First-principles data

pristine TiN(100), Ta atom (bonded to 5 F, and to N of the surface) of intact adsorbed TaF5, coverage 0.86 per nm² by r²SCAN+rVV10 → d_min(Ta–F) 1.90 Å, longest Ta-F bond distance 1.97 Å, distance from adsorbate Ta to the bonded surface N atom 2.03 Å, height along the surface normal, measured from the adsorbate-free slab's topmost heavy atom 2.1 Å